Computed values

Q: What does DFT-r2SCAN give for TaVGeC (space group No. 164)?
A: The mass density is 10.12 g/cc, the E_compound − E_competing phases is 38 meV atom⁻¹, the atomization energy per atom is 6.54 eV per atom and the density of states at the Fermi level is 0.49 per eV per atom.

Task: estimate the DFT-r2SCAN result for In2AsSe (space group P4/mmm).
Answer: K_0 67 GPa

Q: What does DFT-r2SCAN give for pyroxene NaGe2VO6?
A: The phonon MFP at 50% of cumulative κ_L at 300 K from the Boltzmann transport equation with r2SCAN is 20.1 nm and the 4ph scattering rate Γ_4ph normalised by the total rate for heat-carrying modes at 300 K (BTE with r2SCAN force constants) is 8.0 %.

Task: estimate the AMSET without the carriers' screening of phonons (r²SCAN's bands fitted to HSE06's, with spin-orbit coupling) result for lithium thioindate (LiInS2) (space group No. 33).
Answer: polar optical phonon (POP) fraction of intrinsic hole scattering at 600 K 93 %, AMSET p-type PF_best/PF_worst at 600 K and the optimal doping for the best axis 1.7, (S²σ)_max for hole doping along the highest-PF axis (AMSET, T = 600 K) 7.3 μW/(cm K²), AMSET electrical conductivity at 600 K for a hole concentration of 10¹⁹ cm⁻³ 4 S/cm and hole mobility at p = 10¹⁹ cm⁻³ and 600 K (AMSET) 3 cm²/Vs